DFT results

We ran PET-OMat-S (machine-learned potential) on CrPt6Cu [Fm-3m] and found that its aggregate compressional wave velocity VP is 4.182 km/s, its transverse sound velocity vt of the polycrystalline aggregate is 2.095 km/s and its elastic Debye temperature θD is 285.6 K.

We ran r²SCAN on PtMn3 [Pm-3m] (++− spin pattern) (remark: doubtful) and found that its ΔE vs. the calculation with initially parallel spins is -177.7 meV per Mn atom.

We ran WC on BiSbTe [Pnma] (on the lattice of BiAsTe) and found that its density of states N(E) averaged over approximately EF ± 0.4 eV is 0.214 states/eV per atom.

We ran RPA@r²SCAN on Li2O [I4_1/amd] and found that its enthalpy of formation is -1.68 eV atom⁻¹. As measured, Li2O (antifluorite, Fm-3m) has a formation enthalpy of -598.73 kJ/mol (298 K).

When double perovskite Ba2MnWO6 [Fm-3m] is calculated with HSEsol (remark: not the ground state), the calculated electronic band gap is 2.34 eV.

We ran r²SCAN on TiFeIr6 [P-6m2] (remark: not the ground state) and found that its mass density is 18.59 g/cm^3, its mean NN distance is 2.681 Å, its lattice parameter a is 5.454 Å, its lattice constant c is 4.358 Å and its Fe-site bond length averaged over the 12 nearest neighbours is 2.698 Å.

We ran vdW-DF3-opt2 on a sheet of GaB3N2P2 (uniaxially strained in-plane by +2%, normal to a shortest lattice vector) (remark: doubtful) and found that its electron affinity (EA) is 3.71 eV.

We ran HISS on MoW2Se2Te4 [P3m1] and found that its calculated electronic band gap is 0.60 eV.

When Al2Ga3N3P2 [Cm] is calculated with r²SCAN, the mass density is 4.297 g/cm^3, the mean NN distance is 2.019 Å, the lattice parameter a is 17.78 Å, the length of lattice vector b is 3.425 Å, the lattice constant c is 4.829 Å and the β angle of the conventional unit cell is 105.2 °.

We ran PBEsol on HgPdCs2Br6 [I4/mmm] and found that its calculated minimum direct band gap is 0.813 eV.

When Np2KTe6 [Immm] (+3% (001) biaxial strain) is calculated with LDA, the density of states N(E) averaged over approximately EF ± 0.2 eV is 2.375 states/eV per atom and the electron spin polarization in an energy window around EF is 92.34 %.

When Hf2SrBaO6 [I-42m] is calculated with PBEsol, the mass density is 8.020 g/cm^3, the mean NN distance is 2.205 Å, the lattice parameter a is 5.804 Å, the lattice constant c is 8.334 Å and the Hf-site bond length averaged over the 6 nearest neighbours is 2.083 Å.

When Sr3C [Cmme] is calculated with optB88-vdW, the density of states N(E) averaged over approximately EF ± 0.2 eV is 1.018 states/eV per atom.

We ran HSE06 on gamma-Ni3Mo (+0.8% (001) biaxial strain) and found that its density of states N(E) averaged over approximately EF ± 0.2 eV is 0.459 states/eV per atom, its strain energy Es is 1.819 meV per atom and its mean in-plane normal stress in the tension-positive convention is 3.400 GPa.

We ran PBEsol on CrHfN [P4/nmm] and found that its density of states N(E) averaged over approximately EF ± 0.2 eV is 0.529 states/eV per atom.

When CdCu2SiSe2Te2 [C2] is calculated with MS-PBEl, the conduction-band effective mass is 0.08 m0.